First-principles data

A Ga atom (bonded to 6 O; 3.42 Å from the defect) at an O vacancy (charge +2; the missing O was bonded to 4 In; nearest metals In at 2.1 Å, In at 2.2 Å, In at 2.2 Å, In at 2.2 Å and Ga at 3.4 Å) in In-Ga-O in the amorphous phase (In:Ga at. ratio 1:1) was studied in HSE06 on r2SCAN geometries (remark: such values missed their lab check; a learned potential made the glass), where its ⁷¹Ga quadrupolar coupling constant C_Q equals 12.4 MHz.
Within transition-state theory on HSE06-D3(BJ)//r2SCAN+rVV10, the etch step (*N)3Si(OH) + H2O(g) → (*N)2Si(OH)2 + *NH (H2O breaking the Si-N back bond) on Si$_{3}$N$_{4}$ (amorphous, surface NH$_{2}$: 4.3 nm⁻², surface NH: 4.3 nm⁻²) (at the Si that starts bonded to O at 1.65, N at 1.73, N at 1.78 and N at 1.79 Å, whose 1.79 Å bond breaks, 1.16 nm² cell) (remark: r2SCAN+rVV10 missed its lab check on barriers; its edge-sharing tetrahedra may be unusually reactive; one patch of a glass that a learned potential made; one site of one small amorphous model; the surface is metastable, as it has a lower form) is found to have a log base 10 of the number of barrier crossings per second per open site from the gas at 250 °C and 1 Torr of -1.7, a log base 10 of the number of barrier crossings per second per open site from the gas at 600 °C and 1 Torr of -0.6, a log10 of the rate constant in s⁻¹ for reaction from the adsorbed state at 25 °C of -4.8, a log10 of the rate constant in s⁻¹ for reaction from the adsorbed state at 250 °C of 2.6 and a log10 of the rate constant in s⁻¹ for reaction from the adsorbed state at 600 °C of 6.5.
Within r2SCAN, a Ga atom (bonded to 4 O; 3.88 Å from the defect) at interstitial H (charge -1; as a hydroxyl; nearest metals Ga at 2.3 Å, Zn at 2.4 Å, Ga at 2.6 Å, Ga at 3.1 Å and Zn at 3.2 Å) in Ga-Zn-O in the amorphous phase (Ga:Zn at. ratio 5:1) (remark: such values missed their lab check; a learned potential made the glass; metals trap two of the electrons) is found to have a ⁷¹Ga quadrupolar coupling constant C_Q of 16.1 MHz and an electric field gradient asymmetry parameter of 0.32.
Within r2SCAN-D4//ωB97X-D3(BJ), the gas-phase dissociative electron attachment e⁻ + Ru(CO)(tBu-dad) → Ru(CO)⁻ + tBu-dad (tBu-dad: 1,4-di-tert-butyl-1,4-diazabutadiene) (remark: not checked against measurements; a ground state's spin is unsure) is found to have a 0 K thermochemical threshold energy of 1.85 eV.
A neutral Mg atom on Ga's site in clean GaP (110) (1.25 nm² cell) was studied in HSE06-D3(BJ)//r2SCAN+rVV10 (remark: r2SCAN+rVV10 missed its lab check; its electronic state is in doubt), where its E$_{seg}$(6→surface), negative = favourable equals -0.64 eV, its segregation energy from the 6th to the 2nd atomic layer, negative if favorable equals -0.21 eV, its E$_{seg}$(6→3), negative = favourable equals -0.08 eV and its energy of the atom in the fourth layer relative to the sixth layer equals -0.03 eV.
Si on Hf's site next to Ta on Hf's site in HfZrO4 in Pc (polar orthorhombic phase, Hf and Zr in alternate (001) planes, charge 0, spin 1/2, about C1 symmetry, nucleus: Hf with 7 O at 2.03 to 2.29 Å, 3.74 Å from the atom with the most spin) was studied in HSE06 (remark: this charge is never the stable one), where its spin density integrated over the atom's Voronoi cell equals 0.006 electrons and its d contribution to the site's PAW-sphere spin magnetisation equals 0.005 electrons.
Within optB88-vdW on rev-vdW-DF2 geometries, an ordered monolayer of the carboxylic acid C8H8O2 (R-COOH → RCOO* + ½ H2, R = benzyl) on clean molybdenum (110) surface (3.58 molecules per nm², 1 per cell) (remark: not checked against measurements; a carboxylate has bent over, and binds through its carbon too) is found to have a grafting energy per molecule from the vapour onto the ungrafted surface (favourable when negative) of -2.87 eV.
Within HISS, interstitial H close to the interfaces between SiO$_{2}$ and both polar basal faces of 4H-SiC (model 3) (1.7 Å into the 4H-SiC from interface 1, the Si face, (0001), of 4H-SiC against SiO2, bonded to 1 C at charge +1, bonded to 3 Si at charge -1) (remark: one site in one model; shallow levels aren't counted) is found to have a stable charge state q at E$_{F}$ = E$_{V}$ (4H-SiC) of 1 e and a q(E$_{F}$ = E$_{C}$), 4H-SiC of -1 e.
Within rev-vdW-DF2, the band of the Al-O stretch of OH bonded to two Al (mixed with the bend of OH bonded to two Al; one mode per cell) at the reacting site after the step O-H* + (O)2HfCl2* → (O)3HfCl* + HCl (earlier: HfCl4 binds at O-H and loses Cl as HCl, then the grafted group loses Cl as HCl to another O-H) on α-Al$_{2}$O$_{3}$(0001) (hydroxylated, bridging OH: 15.3 nm⁻²) (1.4 nm² cell) (remark: such values missed their lab check in r2SCAN+rVV10; the product may have lower forms; less sure, as it couples to atoms that were held) is found to have a harmonic normal-mode frequency of 682 cm⁻¹.
Within r2SCAN, a Ga atom (bonded to 4 O; 2.85 Å from the defect) at an O vacancy holding one H (charge +1; as H on metal; the missing O was bonded to 2 Ga and 1 Zn; nearest metals Ga at 1.8 Å, Zn at 2.1 Å, Ga at 2.8 Å, Zn at 2.9 Å and Ga at 3.2 Å) in Ga-Zn-O in the amorphous phase (Ga:Zn at. ratio 1:1) (remark: not checked against measurements; a learned potential made the glass; without the cell's charged background, about 0.2 eV higher per unit of positive charge; with the core hole its sign may differ) is found to have an initial-state ΔBE(Ga 1s) vs. the Ga mean in the defect-free film of 0.33 eV and a change in the atom's initial-state Ga 1s binding energy on introducing the defect of 0.18 eV.
wurtzite CdSe (P63mc) with Al on 2.78% of the Cd sites (4.9×10²⁰ cm⁻³) (periodic array of neutral dopants, at the undoped r2SCAN+rVV10 lattice, no spin-orbit coupling) was studied in HSE06 on r2SCAN geometries (remark: this method missed its lab check), where its E$_{F}$ − E$_{V}$ equals 2.599 eV, its absorption-edge blueshift equals 1.199 eV, its electron optical mass equals 0.314 m_e and its unscreened free-carrier plasma energy equals 1.47 eV.
Within r2SCAN-D4//ωB97X-D3(BJ), the gas-phase dissociative ionization e⁻ + CrCp(OH) → Cr(OH) + Cp⁺ + 2 e⁻ (remark: not checked against measurements) is found to have a 0 K thermochemical threshold energy of 11.30 eV.
Within HSE06, Y-site Zr next to an Y vacancy defect (Zr$_\text{Y}$–v$_\text{Y}$) in cubic yttria in Ia-3, No. 206 (charge -1, spin 1/2, on the Y site with 6 O at a mean 2.28 Å and the Y site with 6 O at a mean 2.28 Å, about C1 symmetry, nucleus: Y with 6 O at 2.23 to 2.32 Å, 2.3 Å from the atom with the most spin) (remark: this charge is never the stable one; the isotropic part lacks core polarization) is found to have an A$_{iso}$(⁸⁹Y) of 6.53 MHz and a ⁸⁹Y dipolar hyperfine coupling constant T (A∥ = A$_{iso}$ + 2T) of -0.42 MHz.
An O atom (bonded to 2 In and 1 Ga at 1.82 to 2.33 Å) in amorphous mixed oxide of indium, gallium and zinc in the atomic proportions 3:2:1 (defect-free, quenched sample 5) was studied in HSE06 on r2SCAN geometries (remark: such values missed their lab check; a learned potential made the glass), where its ¹⁷O quadrupolar coupling constant C_Q equals 5.63 MHz.
Within RPBE+D4, Zn at the coherently matched interface of an h-BN bilayer with Cu(111) (one solute atom per 0.66 nm², matched at 1:1 surface cells, rotated by 0°, BN strained by 0.7% and 0.7%) (remark: the same calculation in r2SCAN missed its lab check; an idealized interface, with no sites tried inside the BN) is found to have an effect of solute on work of separation, per solute atom, Rice-Wang (positive = cohesion-enhancing, negative = embrittling), Cu-side fracture surface carrying the solute of -0.10 eV.
the protolytic cleavage of a ligand from IrF6 by (CH3)2NNH2 yielding Ir(CH3N(CH3)NH)F5 and HF in the gas phase was studied in ωB97X-D3(BJ), where its ΔS‡ at 298 K and 1 bar, quartet path, relative to separated reactants equals -131.4 J/(mol K) and its zero-point energy correction to the enthalpy of activation relative to separated reactants, quartet pathway equals -5.4 kJ/mol.
An O atom (bonded to 3 In; to 4 In without the defect; 2.68 Å from the defect) at an O vacancy (charge 0; the missing O was bonded to 4 In; nearest metals In at 1.7 Å, In at 2.2 Å, In at 2.4 Å, In at 2.8 Å and In at 3.3 Å) in In-Ga-O in the amorphous phase (In:Ga at. ratio 3:1) was studied in r2SCAN (remark: not checked against measurements; a learned potential made the glass; it may ionize in a larger cell; with the core hole its sign may differ), where its initial-state ΔBE(O 1s) vs. the O mean in the defect-free film equals -0.37 eV and its change in the atom's initial-state O 1s binding energy on introducing the defect equals 0.09 eV.
Vacancy-assisted Fe migration in tetragonal Ti$_{2}$N (dititanium nitride) in P4$_{2}$/mnm, No. 136 (on Ti's site, paired with a vacancy of Ti, rich limits set by the pure elements or spontaneous vacancies, ignoring other compounds) was studied in optB86b-vdW on r2SCAN geometries (remark: the same calculation in r2SCAN missed its lab check; diffusion in real samples may be far faster), where its activation energy of diffusion with equilibrium vacancies, Ti-rich equals 5.74 eV and its activation energy of diffusion with equilibrium vacancies, N-rich equals 3.56 eV.
a free-standing (111) slab of monoclinic (P21/c) ZrO$_{2}$ with 6 cation layers (bare, doped with 1 Ti for Zr per 49 Å² cell, dopants in the outermost cation layer) was studied in one-shot HSE06 on r2SCAN+rVV10 orbitals and geometries (remark: not checked against measurements), where its E$_{sol}$ (from rutile TiO$_{2}$, releasing m-ZrO$_{2}$) equals 0.023 eV per Ti.
Within r2SCAN ΔSCF on r2SCAN+rVV10 geometries, a C atom (bonded to 3 H and N; one of 6 alike) of intact adsorbed P(NMe2)3 on bare Cu(111) surface (coverage 1.14 per nm²) (remark: its lab check passed, but had no case like this; the hole is probably overscreened in this small cell) is found to have an E$_{B}$(C 1s) (E$_{F}$ = 0, calibrated to one experimental line) of 285.67 eV.
a near-interface O dangling bond back-bonded to two Hf for amorphous HfO$_{2}$ on monolayer WS$_{2}$ (1.2 Å into the amorphous HfO2 from interface 1, total charge 0, reaction: O-H + H′2 → O-H′ + HH′) was studied in r2SCAN+rVV10 + harmonic transition-state theory (remark: one path at one site in one model; only H's modes are counted; no tunnelling; not checked against measurements), where its H/D KIE for the forward step at 125 °C equals 2.4, its H/D KIE for the forward step at 400 °C equals 2.1, its KIE (k$_{H}$/k$_{D}$) of the reverse reaction at 125 °C equals 2.4 and its KIE (k$_{H}$/k$_{D}$) of the reverse reaction at 400 °C equals 2.1.
O-site Cl next to Zr-site Nb (Cl$_\text{O}$–Nb$_\text{Zr}$) in monoclinic zirconium dioxide in P2$_{1}$/c, No. 14 (charge +1, spin 1/2, on the O site with 3 Zr at a mean 2.09 Å, about C1 symmetry, nucleus: Zr with 7 O at 2.05 to 2.26 Å, 3.48 Å from the atom with the most spin) was studied in PBEsol on HSE06 geometries (remark: hardly checked against measurements for such a metal; the isotropic part is numerically unsure by about 3 MHz; the isotropic part lacks core polarization), where its isotropic ⁹¹Zr HFCC equals -7.13 MHz.
Within r2SCAN, Ag solute at the (11-21)[1-100] STGB in hcp Ru (substituting for Ru, 4.77 solute atoms per nm²) is found to have a minimum Ag-Ru distance of 2.62 Å, a Bader charge of the Ag solute of -0.13 e and an expansion normal to the boundary relative to the clean boundary of 0.11 Å.
Within CCSD(T)//ωB97X-D3(BJ), the homogeneous gas-phase protolytic reaction between SiH2I2 and CH3SH producing SiH2ISCH3 and HI is found to have a molar reaction enthalpy Δ$_{r}$H at T = 298 K of 14.0 kJ/mol.
Within PBEsol on rescaled r2SCAN geometries, a free-standing [0001] NW (diameter 0.82 nm) of trigonal Al$_{3}$Pd$_{2}$ in P-3m1, No. 164 (17 atoms per repeat, as Al10Pd7) is found to have a DOS at E$_{F}$ of 0.447 states/(eV atom).
Within r2SCAN, monoclinic (P21/c) Hf0.5Zr0.5O2 with Tm on 18.8% of the cation sites and compensating vacancies on 4.69% of the O sites (stress-free, one quasi-random Hf13Zr13Tm6O61 cell) (remark: not checked against measurements; the polar phase is strongly distorted) is found to have an E − E_Pca2_1 of -27.1 meV per formula unit.
Substitutional Ta on the Si site at the C core of the basal 90° Shockley partial dislocation in hexagonal SiC (silicon carbide) in P6$_{3}$mc, No. 186 (4H polytype, Burgers vector 1/3⟨1-100⟩, line along ⟨11-20⟩, glide plane (0001), core structure: glide set, with the double-period reconstruction, one defect per 12.3 Å of line) was studied in HSE06 on r2SCAN geometries (remark: not checked against measurements), where its most stable charge state at the dislocation core with the Fermi level at mid-gap equals -1 e, its thermodynamically stable defect charge state in bulk, midgap Fermi level equals 1 e, its Fermi level above the bulk VBM at which the defect at the core changes between charge states +1 and -1 equals 1.56 eV, its bulk defect level (+1/0) above E$_{v}$ equals 2.51 eV and its bulk defect level (0/-1) above E$_{v}$ equals 3.13 eV.
polar orthorhombic (Pca21) HfO2 with Ba on 6.25% of the cation sites and compensating vacancies on 3.12% of the O sites ((111) film at +2% biaxial strain, one quasi-random Hf30Ba2O62 cell, single domain, axis 1 the long one and 3 along the polarization as counted from fluorite) was studied in PBEsol (remark: not checked against measurements; the polar phase is strongly distorted; functionals disagree widely), where its e$_{33}$ equals -2.12 C/m2.
an added Rh atom in a-MgAl$_{2}$O$_{4}$ (charge -1, Fermi level at mid-gap, mean over cells' lowest sites) was studied in PBEsol on r2SCAN geometries (remark: not checked against measurements; a learned potential made the glass), where its dissolution energy relative to bulk Rh equals 3.93 eV and its solution energy relative to an isolated Rh atom equals -2.74 eV.
The reaction O-H* + SiI4 → O-SiI3* + HI (first ligand exchange) on a-SiO$_{2}$ surface with an areal OH density of 4.1 × 10¹⁴ cm⁻² (1.45 nm² cell) was studied in transition-state theory on HSE06-D3(BJ)//r2SCAN+rVV10 with a ωB97M-V cluster correction (remark: r2SCAN+rVV10 missed its lab check on barriers; one patch of a glass that a learned potential made), where its decadic logarithm of the rate of passage over the barrier (s⁻¹ per empty site) starting from gas at 1 Torr and 200 °C equals -4.5, its decadic logarithm of the rate of passage over the barrier (s⁻¹ per empty site) starting from gas at 1 Torr and 300 °C equals -3.9, its decadic logarithm of the rate of passage over the barrier (s⁻¹ per empty site) starting from gas at 1 Torr and 400 °C equals -3.4, its log10 of the rate constant (s⁻¹) for reaction from the adsorbed state at 100 °C equals -7.0, its log10 of the rate constant (s⁻¹) for reaction from the adsorbed state at 200 °C equals -3.0 and its log10 of the rate constant (s⁻¹) for reaction from the adsorbed state at 300 °C equals -0.5.
Within PBEsol, wurtzite AlN with Zn on 8.33% of the cation sites and Zr on 8.33% of the cation sites ((0001) film at +3% biaxial strain, one quasi-random Al40Zn4Zr4N48 cell, lowest unconstrained path found for polarization reversal in 48 formula units) (remark: not checked against measurements) is found to have a ferroelectric switching barrier of 62.9 meV per formula unit.
Within HISS, As-site F (F$_\text{As}$) in zinc blende gallium arsenide (net spin 1 μB at charge +1 and 0 μB at charge 0) (remark: one charge is never the lowest (negative U); it has rearranged away from the named sites; such values missed their lab check) is found to have an energy released on relaxing charge state 0 from the equilibrium geometry of charge state +1 to its own of 0.84 eV.